With hybrid DFT (HSE06), we obtain for the magnesium–fluorine complex (Mg_Si–F_C) in 4H-silicon carbide (4H polytype, charge 0, spin 1/2, on the hexagonal site of C and the quasi-cubic site of Si, about C1 symmetry) (remark: this charge is never the stable one) a net spin magnetization summed over all C sites of 0.23 electrons, a net spin magnetization summed over all F sites of 0.11 electrons, a net spin magnetization summed over all Mg sites of 0.03 electrons and a net spin magnetization summed over all Si sites of 0.63 electrons.
Calculations on the sulfur–magnesium complex (S_C–Mg_C) in carbon (Fd3̄m) (charge +1, spin 1/2, about C3v symmetry) with r²SCAN on HSE06 geometries yield a net spin magnetization summed over all C sites of 0.85 electrons, a net spin magnetization summed over all Mg sites of 0.05 electrons and a net spin magnetization summed over all S sites of 0.10 electrons.
Calculations on the silicon–carbon complex (Si_Zr–C_O) in m-zirconia (charge +3, spin 1/2, on the O site with 3 Zr at a mean 2.09 Å, about C1 symmetry) with hybrid DFT (HSE06) yield a net spin magnetization summed over all C sites of 0.55 electrons, a net spin magnetization summed over all O sites of 0.29 electrons, a net spin magnetization summed over all Si sites of 0.02 electrons and a net spin magnetization summed over all Zr sites of 0.13 electrons.
Calculations on the gallium–carbon complex (Ga_Hf–C_O) in HZO (Pc) (polar orthorhombic phase, Hf and Zr in alternate (001) planes, charge 0, spin 1/2, on the O site with 2 Hf and 1 Zr at a mean 2.11 Å, about C1 symmetry) with PBEsol on HSE06 geometries (remark: this charge is never the stable one) yield a net spin magnetization summed over all C sites of 0.70 electrons, a net spin magnetization summed over all Ga sites of 0.01 electrons, a net spin magnetization summed over all Hf sites of 0.02 electrons, a net spin magnetization summed over all O sites of 0.23 electrons and a net spin magnetization summed over all Zr sites of 0.03 electrons.